PBEsol run on VW2 in Fmmm, -0.8% isotropic strain within the (001) plane finished: cell parameter a = 3.074 angstrom, cell length b = 4.393 angstrom, cell length c = 13.08 angstrom, mass density = 15.74 g/cm³, mean NN distance = 2.634 angstrom, smallest first-neighbour distance of tungsten = 2.634 angstrom
BLYP run on Nb2CN in R-3m, +1.5% biaxial strain in the (10-10) plane finished: near-Fermi-level density of states (DOS, window half-width ≈ 0.2 eV) = 0.319 states/eV per atom, Fermi velocity averaged over the Fermi surface = 6.942 10⁵ m/s
PBEsol run on ScPb2NbO6 in Pmm2, [010] axis strained uniaxially by +1.6% finished: total energy per atom referenced to zero strain = 1.764 meV per atom, σ (uniaxial, tension positive) = 2.748 GPa
r2SCAN+rVV10 run on AsAl2BN4 in Cm finished: effective mass of electrons = 1.10 mₑ